{"compound": "aqueous Ge-O scission with HF as the etching species (GeF3-OSiH3 cluster for SiGe oxide)", "system": "3 additional explicit water molecules, 1 M etchant, associative pathway, not the lowest path found", "method": "ωB97M-V/SMD//B3LYP-D4", "remark": "this method missed its lab check; rough, as a constrained structure stands in for a saddle", "Gibbs energy of activation at 25 °C taken as the largest increase from the reactants or any preceding minimum [kJ/mol]": 44.6}
{"compound": "the aqueous cleavage of the Ga-N bond of Ga(OH)2(H2O)-NHGa(OH)2(H2O) (a cluster model of GaN) by HF with H3O⁺", "system": "3 further explicit waters, etchant at 1 mol/L, its parts already together, a path on which the metal first binds the new group", "method": "ωB97M-V/SMD//B3LYP-D4", "remark": "this method missed its lab check; the metal has fewer neighbors than in many solids, so may react far more easily than its film; the metal may hold too few waters; ωB97M-V's barriers on metals are below measured ones; forms with a further bridge, which can be much lower, were left out", "Gibbs energy of activation at 25 °C taken as the largest increase from the reactants or any preceding minimum [kJ/mol]": 77.4, "log10 of the Eyring rate constant per bond (s⁻¹) at 25 °C and 1 M preassociated etchant": -0.8}
{"compound": "the aqueous cleavage of the Si-N bond of Si(NH2)F2-N(SiH3)2 (a cluster model of silicon nitride) by acid hydrolysis with H3O⁺", "system": "3 further explicit waters, etchant at 1 mol/L, associative path", "method": "ωB97M-V/SMD//B3LYP-D4", "remark": "this method missed its lab check; ωB97M-V's Si-N barriers are far below those from measured etch rates", "Gibbs energy of activation at 25 °C taken as the largest increase from the reactants or any preceding minimum [kJ/mol]": 35.9, "log10 of the reaction rate per bond in 1/s from the Eyring equation at 25 °C with 1 M etchant": 6.5, "decimal logarithm of the second-order Eyring rate coefficient per bond in dm³ mol⁻¹ s⁻¹ at 25 °C and infinite dilution": 6.5}
{"compound": "reaction in which aqueous H2O2 oxidizes the silicon–silicon bond of the SiH2(OH)-Si(GeH3)3 cluster model for SiGe", "system": "3 additional explicit water molecules, 1 M etchant, stepwise oxidation, alternative to the lowest pathway found", "method": "ωB97M-V/SMD//B3LYP-D4", "remark": "this method missed its lab check", "Gibbs energy of activation at 25 °C taken as the largest increase from the reactants or any preceding minimum [kJ/mol]": 97.7}
{"compound": "aqueous oxidation of the Si-Si bond of SiH2(OH)-Si(SiH3)(GeH3)2 (a cluster model of SiGe) by peracetic acid", "system": "stepwise oxidation mechanism, 3 additional explicit waters, etchant concentration 1 mol/L", "method": "r2SCAN-D4/SMD//B3LYP-D4", "remark": "this method missed its lab check", "Gibbs energy of activation at 25 °C taken as the largest increase from the reactants or any preceding minimum [kJ/mol]": 73.4, "log10 of the reaction rate per bond in 1/s from the Eyring equation at 25 °C with 1 M etchant": -0.1}
{"compound": "aqueous cleavage of the Si-Si bond of SiH3-SiH3 (a cluster model of silicon) by water (helped by ethylenediamine)", "system": "3 additional explicit water molecules, 1 M etchant, associative mechanism", "method": "ωB97M-V/SMD//B3LYP-D4", "remark": "this method missed its lab check", "Gibbs energy of activation at 25 °C taken as the largest increase from the reactants or any preceding minimum [kJ/mol]": 70.3, "log10 of the reaction rate per bond in 1/s from the Eyring equation at 25 °C with 1 M etchant": 0.5, "decimal logarithm of the second-order Eyring rate coefficient per bond in dm³ mol⁻¹ s⁻¹ at 25 °C and infinite dilution": 0.5}
{"compound": "the aqueous oxidation of the Ge-Si bond of Ge(SiH3)F2-SiH3 (a cluster model of SiGe) by HO2⁻", "system": "3 further explicit waters, etchant at 1 mol/L, multistep oxidation", "method": "ωB97M-V/SMD//B3LYP-D4", "remark": "this method missed its lab check; ωB97M-V's barriers for Ge and SiGe are far above those from measured etch rates", "maximum Gibbs energy rise from the reactants or any on- or off-path minimum to a later transition state at 25 °C [kJ/mol]": 62.8, "log10 of the reaction rate per bond in 1/s from the Eyring equation at 25 °C with 1 M etchant": 1.8, "decimal logarithm of the second-order Eyring rate coefficient per bond in dm³ mol⁻¹ s⁻¹ at 25 °C and infinite dilution": 9.3}
{"compound": "Si–N bond cleavage in SiF3-N(SiH3)2 (silicon nitride cluster model) via acid hydrolysis with aqueous H3O⁺", "system": "3 additional explicit water molecules, 1 M etchant, associative pathway, not the lowest path found", "method": "DLPNO-CCSD(T)/CBS//B3LYP-D4 plus ωB97M-V/SMD solvation", "remark": "this method missed its lab check; ωB97M-V's Si-N barriers are far below those from measured etch rates", "Gibbs energy of activation at 25 °C taken as the largest increase from the reactants or any preceding minimum [kJ/mol]": 84.5}